Calculated properties

Ca2SnS3O (Pmc21) was studied in DFT-r2SCAN (remark: doubtful: the cell and its end members may not have kept one structure), where its energy of mixing from Ca2SnO4 and Ca2SnS4 in the Pbam structure equals 185.0 meV/atom.